Computed values

Q: What does GGA-PBEsol give for WS2O (space group P4/mmm)?
A: The density of states within about 0.4 eV of the Fermi level is 0.306 states/eV per atom.

Task: estimate the GGA-PBE result for Ir2PtNiSi4 (space group Pm).
Answer: density of states within about 0.4 eV of the Fermi level 0.248 states/eV per atom